1. monoclinic Hg4CdS2Se3 (Cm, #8): BLYP+D3 (remark: doubtful: it includes the strain energy of another functional's geometry) energy relative to the composition-weighted average of Cd5S2Se3 and Hg5S2Se3 in their Cm forms -3.785 meV atom⁻¹